compound	symmetry	system	theory	remark	theoretical band-gap energy [eV]
IrRu	No. 129	-	HSE06	-	0.00
TiCo2Al2	I4/mmm	-	HSE06	doubtful: it relaxed to a cell whose proportions differ from the given one's by over 8%	0.00
InAl3PAs3	Pmm2	at 8 GPa	GW (G0W0 from PBEsol)	-	1.65
MgS	P42/mnm	-	HSE06	-	4.51
Pb3SSe2	No. 12	-	HSE06	-	0.79
CaSr3S2O2	No. 65	-	HSE06	-	3.45
Ba2PbSnSe3S	Pm	-	DD-r2SCANH	-	2.13
Ti2TaC	No. 194	on the lattice of TaMo2C	WC	-	0.00